| Compound | Symmetry | System | Method | Remark | Result |
|---|---|---|---|---|---|
| In2GaAs3 | Imm2 | (100) surface, 4.3 Å film | DFT (PBEsol) | doubtful: it includes the strain energy of another functional's geometry | surface energy 0.5 J/m2 |
| HfZrGe2O8 | I-4m2 | - | MACE-MPA-0+D3(BJ) (machine-learned potential) | - | elastic constant C44 79.24 GPa; highest zone-centre vibration of the computed cell 868.3 cm⁻¹; Poisson's ratio (Hill average) 0.329; longitudinal speed of sound in a polycrystal 6.988 km/s; transverse speed of sound in a polycrystal 3.529 km/s; elastic Debye temperature 516.4 K |
| α-RbAlF4(100) surface | P4/mbm | film thickness 5.2 Å | DFT (PBE) | - | surface energy 0.3 J/m2 |
| VSiC2 | R3m | In incorporated on the vanadium sublattice (In_V), 1 in every 7 substituted | DFT (PBE) | - | density of states within about 0.4 eV of the Fermi level 0.419 states/eV per atom |